[r2SCAN meta-GGA] α-cristobalite SiO₂ [P4₁2₁2], (001)-oriented surface, thickness t = 5.3 Å (remark: doubtful: it includes the strain energy of another functional's geometry): surface energy σ = 2.21 J/m^2; vs measured: SiO2 (phase not stated): mean surface energy 0.3 J/m²
[WC] gallium aluminum phosphide (GaAl₂P₃) [P3m1], (11-20)-oriented surface, thickness t = 5.8 Å: calculated E_g = 0.39 eV
[DFT-LDA] TiSeTe [P3m1], two-dimensional crystal, 3 monolayers (remark: doubtful): E_vac − E_F = 5.07 eV
[r2SCAN meta-GGA] Hf₄CN₃ [Cmmm], V_Hf⁰ (next to 1 C and 5 N), 32 atoms per supercell, pure elements as reference: E_form = 2.62 eV
[vdW-DF-C09] lead cadmium telluride (PbCdTe₂) [R-3m], Bi_Pb, sublattice concentration 1/7: density of states N(E) averaged over approximately E_F ± 0.4 eV = 0.152 states/eV per atom
[revPBE] hcp Li [P6₃/mmc], (0001)-oriented surface, thickness t = 15.0 Å: E_vac − E_F = 3.35 eV; vs measured: Li (bcc, Im-3m): work function 2.9 eV (polycrystal, field emission)
[MACE-MPA-0 (machine-learned potential)] La2GaAlO6 [R-3]: volume per atom = 11.6 A^3/atom
[rev-vdW-DF2] W₂SSe₃ [P3m1], As_Se (site 2 of 3), sublattice concentration 1/12: energy of substitution = 1.41 eV
[GGA-PBEsol] vanadium manganese boride (VMnB₂) [Amm2], (010)-oriented surface, thickness t = 9.0 Å: average nearest-neighbor distance ⟨d_NN⟩ = 1.945 Å, film thickness t from the outermost nuclear positions = 7.321 Å, shortest interatomic distance d_min = 1.693 Å
[GGA-PBEsol] strontium tantalum niobium carbide (SrTaNb₂C₆) [Cm] (remark: doubtful: it includes the strain energy of another functional's geometry): mixing enthalpy with respect to R3m SrNb₃C₆ and R3m SrTa₃C₆ = -1.054 meV atom⁻¹
[GGA-PBE] intermetallic Mn₂CoAu [P4/mmm], (110)-oriented surface, thickness t = 8.4 Å (remark: not the ground state): net magnetic moment μ = 2.26 μB per atom
[r2SCAN meta-GGA] Si₆C₅Ge [Cm]: density of states N(E) averaged over approximately E_F ± 0.4 eV = 0.092 states/eV per atom
[r2SCAN meta-GGA] B11 TiCu, (101)-oriented surface, thickness t = 8.3 Å: surface energy σ = 2.41 J/m^2
[GGA-PBEsol] manganese iron germanide (MnFeGe₂) [P2₁]: volume per atom = 12.6 A^3/atom
[revPBE] niobium tungsten sulfide (NbWS₄) [P-6m2]: density of states N(E) averaged over approximately E_F ± 0.4 eV = 0.361 states/eV per atom
[GGA-PBEsol] ScSi₂NbTe₈ [Cm], V_Si⁰ (next to 1 Nb and 3 Te), 36-atom simulation cell (remark: doubtful): total spin moment per cell = 0.115 μ_B, largest on-site spin moment = 0.060 μ_B